DFT results

wurtzite AlN in P63mc, O on N's site next to Si on Al's site, charge +1, spin 1/2, about Cs symmetry, nucleus: Al with 4 N at 1.88 to 1.91 Å, 2.99 Å from the atom with the most spin, mean of 2 alike by DFT-HSE06 (remark: this charge is never the stable one; the isotropic part lacks core polarization) -> a_iso(²⁷Al) 5.59 MHz, ²⁷Al anisotropic hyperfine constant b (A∥ = a + 2b) 1.13 MHz
sapphire (aluminum oxide), La-Hf pair (La_Al–Hf_Al), charge +2, spin 1/2, about C1 symmetry, nucleus: Al with 6 O at 1.78 to 2.03 Å, 1.97 Å from the atom with the most spin by PBEsol on HSE06 geometries (remark: the isotropic part lacks core polarization) -> a_iso(²⁷Al) -11.2 MHz, ²⁷Al anisotropic hyperfine constant b (A∥ = a + 2b) 0.64 MHz
C in Fd-3m, Al on C's site next to Be on C's site, charge 0, spin 1/2, about Cs symmetry, nucleus: Al with 6 C at 1.87 to 2.22 Å and 1 Be at 1.94 Å, part of the defect, 1.97 Å from the atom with the most spin by r²SCAN on HSE06 geometries (remark: the isotropic part lacks core polarization) -> a_iso(²⁷Al) -44.0 MHz, ²⁷Al anisotropic hyperfine constant b (A∥ = a + 2b) 10.5 MHz
monoclinic hafnia, Cu-Al pair (Cu_i–Al_Hf), charge -1, spin 1/2, about C1 symmetry, nucleus: Al with 5 O at 1.84 to 2.00 Å and 1 Cu at 2.53 Å, part of the defect, 2.53 Å from the atom with the most spin by DFT-HSE06 (remark: this charge is never the stable one; the isotropic part lacks core polarization) -> a_iso(²⁷Al) -1.21 MHz, ²⁷Al anisotropic hyperfine constant b (A∥ = a + 2b) 0.23 MHz
rutile (titanium dioxide), H-Al pair (H_i–Al_Ti), charge +1, spin 1/2, about C1 symmetry, nucleus: Al with 6 O at 1.87 to 1.96 Å, part of the defect, 1.94 Å from the atom with the most spin by DD-PBE0 on HSE06 geometries (remark: the isotropic part lacks core polarization) -> a_iso(²⁷Al) -18.8 MHz, ²⁷Al anisotropic hyperfine constant b (A∥ = a + 2b) 1.01 MHz
magnesium oxide, H-Al pair (H_i–Al_Mg), charge +1, spin 1/2, about Cs symmetry, nucleus: Al with 6 O at 1.89 to 1.99 Å, part of the defect, 3.5 Å from the atom with the most spin by DFT-HSE06 (remark: this charge is never the stable one; the isotropic part lacks core polarization) -> a_iso(²⁷Al) 8.93 MHz, ²⁷Al anisotropic hyperfine constant b (A∥ = a + 2b) 1.05 MHz
ordered Hf0.5Zr0.5O2 in Pc, #7, Ti-Al pair (Ti_Hf–Al_Zr), polar orthorhombic phase, Hf and Zr in alternate (001) planes, charge -2, spin 1/2, about C1 symmetry, nucleus: Al with 6 O at 1.91 to 2.12 Å, part of the defect, 4.11 Å from the atom with the most spin by DD-PBE0 on HSE06 geometries (remark: the isotropic part lacks core polarization) -> a_iso(²⁷Al) 0.30 MHz, ²⁷Al anisotropic hyperfine constant b (A∥ = a + 2b) 0.30 MHz
zircon (ZrSiO4), H-Al pair (H_i–Al_Si), charge -1, spin 1/2, about C1 symmetry, nucleus: Al with 4 O at 1.71 to 1.78 Å, part of the defect, 3.86 Å from the atom with the most spin by PBEsol on HSE06 geometries (remark: this charge is never the stable one; the isotropic part lacks core polarization) -> a_iso(²⁷Al) 2.19 MHz, ²⁷Al anisotropic hyperfine constant b (A∥ = a + 2b) 0.29 MHz